When a Zn atom (neighbours O at 1.95, 2.01 and 2.08 Å; H at 1.64 Å; nearest metal Zn at 3.01 Å; 1.64 Å from the defect) at interstitial H (charge -1; as H on metal; nearest metals Zn at 1.6 Å, Zn at 1.8 Å, In at 2.7 Å, Zn at 3.2 Å and Zn at 3.6 Å) in amorphous InGaZnO4 (cooled at 270 K/ps) is calculated with HSE06 on r2SCAN geometries (remark: such values missed their lab check; a learned potential made the glass; the structure isn't a minimum in HSE06; usually not the lowest form at this charge), the electric quadrupole interaction constant C_Q(⁶⁷Zn) is -22.9 MHz and the EFG asymmetry parameter η is 0.75.